clean Si(001)-2×1, gain peak (mostly the Si-H stretch of SiH bonded to three Si) in the infrared difference spectrum (after less before, reacting groups only, field normal to the surface, 20 cm-1 line width) of the step SiH3CH3(g) → SiH2CH3* + H* (at neighbouring atoms of two dimers in one row (bare Si and bare Ge)), 2.4 nm² cell | r2SCAN+rVV10 (remark: not checked against measurements; the product may have lower forms) | integrated absorption intensity A gained per cell, as for one IR line of equal height: 11 km/mol